{"formula": "NaLiB2F8", "sg": "#38", "xc": "PET-MAD-S 1.6 (machine-learned potential)", "remark": "without LO-TO splitting", "top optical phonon [cm⁻¹]": 1084}